Computed values

crystal  space group  case  method  remark  result  measured
Hf2PtCu  P4/mmm  -  MACE-MPA-0 (machine-learned potential)  -  formation energy -0.57 eV per atom  -
HfPdBi  I4mm  (1 1 0) surface, t_film = 14.3 Å  rev-vdW-DF2  -  D(E) averaged from about 0.2 eV below to about 0.2 eV above EF 0.671 states/eV per atom  -
CoNi6  C2/m  (100) surface, 5.0 Å film  DFT (PBEsol)  -  theoretical band-gap energy 0.00 eV  -
Sn5PbC2Ge4  C2  -  PBEsol+D3  -  D(E) averaged from about 0.4 eV below to about 0.4 eV above EF 0.199 states/eV per atom  -
MoPt2Si3  Pmc21  neutral Pt vacancy (5-fold site), 24-atom cell, from the pure elements  DFT (PBE)  doubtful: it includes the strain energy of another functional's geometry  formation energy 2.21 eV  -
majindeite (Mg2Mo3O8)  -  neutral O vacancy (next to 1 Mg and 2 Mo), supercell size: 26 atoms  DFT (PBEsol)  -  mean radial shift ⟨Δr⟩ of the defect's first neighbours (negative if inward) 0.154 Å; largest displacement of a host atom 0.261 Å  -
B1 calcium telluride  -  neutral Cu interstitial, supercell size: 32 atoms  PW91  doubtful  total spin moment per cell 0.000 μ_B; largest single-site spin moment (m_max) 0.000 μ_B  -
LiZrNbCu  Pmm2  (0 1 0) surface, t_film = 6.5 Å  DFT-LDA  doubtful: it includes the strain energy of another functional's geometry  surface energy σ 1.77 J/m^2  -
WMoS3Se  P3m1  neutral S on the Se site, supercell size: 24 atoms  PBE0@PBE  -  theoretical maximum bandgap in the neighbourhood of the Fermi energy 2.088 eV; theoretical E_LUMO − E_HOMO 2.088 eV  -
ScSn3  P6_3/mmc  -  PET-OMAD-S (machine-learned potential)  -  V/N 23.8 Å3/atom  -
PtCu2  I4/mmm  (1 0 0) surface, t_film = 6.9 Å  DFT (PBEsol)  -  surface energy σ 2.10 J/m^2  -
CdCl2 (cadmium chloride)  P-4m2  -  r2SCAN+D3(BJ)  -  lattice parameter a 4.074 Å; ρ 3.624 g/cm3; average distance from each atom to its closest neighbor 2.482 Å  CdCl2 (R-3m): density = 4.08 g/cm³
CdHgSSe  P3m1  -  DFT-LDA  -  minimum optical phonon frequency ω_min at the Γ point (imaginary modes negative) 28.59 cm-1  -
HfOS  P213  Cl substituting for S, 1 in 8  DFT (PBEsol)  -  substitutional energy 1.08 eV  -
ordered Hf0.5Zr0.5S2  P2/m  2D sheet, 1-layer  SCAN  -  electron affinity 5.29 eV  -
ordered Sc0.5In0.5N  C2/m  -  DFT (PBE)  -  theoretical band-gap energy 1.80 eV  -